Computed values

1. ScIn2AlO6 [R3]: DFT-HSE06 calculated band gap 4.49 eV